DFT results

At the r2SCAN+rVV10 level, trigonal ReCu₂Cl₆ (P-31c, #163) shows a shear modulus of elasticity of 8 GPa and a Young modulus of 22 GPa.
According to the RPA on formation and cohesion (on r2SCAN's orbitals), tetragonal Co₂FeMn (P4/mmm, #123) (remark: from α-Mn and ferromagnetic hcp Co) has a RPA formation energy of -0.05 eV per atom.
At the DFT-HSE06 level, monoclinic Sn₃InMgCs₃ (Pm, #6) shows a calculated minimum direct band gap of 1.19 eV and a calculated band-gap energy (incl. SOC) of 1.14 eV.
According to r2SCAN+rVV10, monoclinic YBa₃N₃ (P2₁/c, #14) has a formation energy from the elements of -0.96 eV per atom.
At the r2SCAN+rVV10 level, the (103) tetragonal Mn₂Be₂Zn₂Ba₂As₂Te₅ surface (I-4m2, #119) (remark: may be polar) shows a surface energy of 0.72 J/m².
According to DFT-r2SCAN, AlWO4 (C2/m) has a theoretical density of 7.69 g/cc, an energy above the convex hull of competing phases of -16 meV per atom and an energy of cohesion of 6.53 eV per atom. In the lab, AlWO4 (C2/m) shows a density of 7.69 g/cm³ (single crystal).
At the DFT-r2SCAN level, monoclinic MoSrO₃ (C2/c, #15) shows a max. atomic moment of 0.57 Bohr magnetons, a saturation magnetization of 0.00 T and an absolute spin polarisation at the Fermi level of 0.00 %.
At the DFT-r2SCAN level, trigonal Y₄Ge (P-3m1, #164) shows a formation energy from the elements of -0.24 eV per atom.
At the r2SCAN+rVV10 level, orthorhombic Sc₂Ge₂N₄Se (Amm2, #38) shows a formation energy from the elements of -1.03 eV per atom.
At the r2SCAN+rVV10 level, CoNi2Zn2P2S2 (Pmm2) shows an atomic volume of 16.1 A^3/atom.
At the DFT-r2SCAN level, tetragonal MoVO₅ (P4/n, #85) shows a B0 of 27 GPa.
According to DFT-r2SCAN, monoclinic RuPtCu₂O₅ (P2/m, #10) has an atomic volume of 11.3 A^3/atom.
At the DFT-r2SCAN level, NiAs-type TiSe shows a shear modulus of elasticity of 69 GPa and a Young modulus of 162 GPa.
At the DFT-r2SCAN level, the (118) tetragonal CrMo₃ surface (P4/nmm, #129) shows an electron work function of 4.03 eV.
According to DFT-r2SCAN, hexagonal BiSc₂Te (P6₃/mmc, #194) has a mean linear thermal expansion coefficient at 300 K within the full quasi-harmonic approximation (r2SCAN) of 13.7 ppm/K, a degree of cancellation of the positive thermal expansivity contribution by negative-γ phonon modes at T = 300 K (r2SCAN meta-GGA) of 0.00 %, a minimum principal CTE α_min at 300 K (r2SCAN) of 12.3 ppm/K and a maximum coefficient of linear thermal expansion in any direction at 300 K (r2SCAN) of 13.9 ppm/K.
According to an optimally tuned hybrid (PBE-based, with a spin-orbit correction), BaYAgTe3 (Cmcm) has a calculated Eg^dir − Eg (optimally tuned hybrid) of 0.39 eV.
According to r2SCAN+rVV10, monoclinic Ni₄Ti₂P₃ (P2₁/m, #11) has a formation energy from the elements of -0.93 eV per atom.
According to DFT-r2SCAN, the (100) tetragonal W₄TiSi₃ surface (I4/mcm, #140) has an electron work function of 4.08 eV.
At the DFT-r2SCAN level, trigonal Fe₂Mg₅O₈ (P-3m1, #164) shows an energy lowering from the trial's own spin structure to the most stable one found, whether collinear or non-collinear of 30.0 meV per magnetic atom, a non-collinear energy gain ΔE at fixed cell and atomic positions of 37.9 meV per magnetic atom, a spin-spin angle θij of the nearest noncollinear pair of 120 degrees, an energy gain of noncollinear order over the lowest collinear state of 30.0 meV per magnetic atom, an energy gain of noncoplanar order over the lowest coplanar or collinear state of 0.0 meV per magnetic atom and an energy gain of the most stable spin configuration, collinear or otherwise, over ferromagnetic alignment of 370 meV per magnetic atom.
According to DFT-r2SCAN, tetragonal Cu₃Pt₂Co₃ (P4mm, #99) has an atomic volume of 12.4 A^3/atom.
According to DFT-HSE06, orthorhombic Ca₂BN₂H (Pnma, #62) has a calculated bandgap of 4.23 eV.
According to DFT-r2SCAN, triclinic MoB₂O₆ (P1, #1) has an atomic volume of 12.3 A^3/atom.
According to r2SCAN+rVV10, monoclinic ScFeSe₃ (C2/m, #12) has a max. atomic moment of 3.45 Bohr magnetons, a saturation magnetization of 0.00 T and a min(E_non-FM) − EFM of -311 meV per magnetic atom.
At the DFT-HSE06 level, cubic AlCo₃Zn₂S₈ (P-43m, #215) shows a calculated minimum direct band gap of 1.80 eV.